{"compound": "neodymium (Nd)", "space_group": "P-3m1, trigonal", "system": "spin polarisation off", "method": "DFT-r2SCAN", "mass density [g/cm3]": 6.62, "Fermi-level density of states [per eV per atom]": 1.279, "lab value": "Nd (hex, P63/mmc): density 7 g/cm³"}
{"compound": "GdRh", "space_group": "Pm-3m", "method": "DFT-r2SCAN", "mass density [g/cm3]": 10.55, "ΔE vs. competing phases [meV per atom]": -44, "cohesive energy (E_coh) [eV per atom]": 5.51, "Fermi-level density of states [per eV per atom]": 0.41}
{"compound": "TmNb2B6", "space_group": "P6/mmm, hexagonal", "method": "DFT-r2SCAN", "mass density [g/cm3]": 7.90, "ΔE vs. competing phases [meV per atom]": 19, "Fermi-level density of states [per eV per atom]": 0.22}
{"compound": "Au8SbO4(AsO4)7", "space_group": "C2, monoclinic", "method": "DFT-r2SCAN", "mass density [g/cm3]": 6.04, "ΔE vs. competing phases [meV per atom]": 29, "cohesive energy (E_coh) [eV per atom]": 3.68}
{"compound": "Zn3BeO4", "space_group": "I-42m, tetragonal", "method": "DFT-r2SCAN", "mass density [g/cm3]": 5.42, "ΔE vs. competing phases [meV per atom]": 39, "cohesive energy (E_coh) [eV per atom]": 4.38}
{"compound": "CoIr2Te6", "space_group": "C2/m", "method": "DFT-r2SCAN", "mass density [g/cm3]": 9.08, "ΔE vs. competing phases [meV per atom]": 38, "cohesive energy (E_coh) [eV per atom]": 3.87, "Fermi-level density of states [per eV per atom]": 0.54}
{"compound": "Hg8Cd7IrTe8Se8", "space_group": "P1, triclinic", "method": "r²SCAN+rVV10", "mass density [g/cm3]": 7.15, "cohesive energy (E_coh) [eV per atom]": 2.31}
{"compound": "Nd2W3O12", "space_group": "C2/c", "method": "DFT-HSE06", "mass density [g/cm3]": 6.85, "ΔE vs. competing phases [meV per atom]": -23, "lab value": "density 7030 kg/m³"}
{"compound": "Ta2V3Ru", "space_group": "P-3m1, trigonal", "method": "r²SCAN+rVV10", "mass density [g/cm3]": 11.66, "ΔE vs. competing phases [meV per atom]": 160, "cohesive energy (E_coh) [eV per atom]": 6.52, "Fermi-level density of states [per eV per atom]": 1.08}
{"compound": "ordered TaTe0.5S1.5", "space_group": "P3m1, trigonal", "method": "DFT-r2SCAN", "mass density [g/cm3]": 7.24, "ΔE vs. competing phases [meV per atom]": 72, "cohesive energy (E_coh) [eV per atom]": 5.48, "Fermi-level density of states [per eV per atom]": 0.50}
{"compound": "orthorhombic CaVO3", "space_group": "Pnma", "method": "DFT-r2SCAN", "mass density [g/cm3]": 4.33, "ΔE vs. competing phases [meV per atom]": -14, "cohesive energy (E_coh) [eV per atom]": 6.08, "Fermi-level density of states [per eV per atom]": 0.31, "lab value": "density 4.291 g/cm³ (perovskite type, X-ray cell volume)"}
{"compound": "Y4IrGa12", "space_group": "Im-3m, cubic", "method": "DFT-r2SCAN", "mass density [g/cm3]": 7.33, "ΔE vs. competing phases [meV per atom]": 18, "cohesive energy (E_coh) [eV per atom]": 4.05, "Fermi-level density of states [per eV per atom]": 0.27}